Simulation summary

compound  system  theory  mean N–Ru bond distance between adsorbate and surface [angstrom]  mean C–Ru bond distance between adsorbate and surface [angstrom]  average Bader partial charge of the largest surface-bound fragment of a molecule [e]  shift in the slab cell's dipole moment on inhibitor coverage, relative to the uninhibited surface (positive end towards vacuum counted as positive) [e Å]
bare Ru(0001)  full inhibitor layer of FC6H4NH2 (bound by FC6H4NH2 → C6H5NF* + ½ H2), 1.57 nm² cell, 2.5 molecules per nm²  r²SCAN+rVV10  2.14  2.29  -0.72  0.78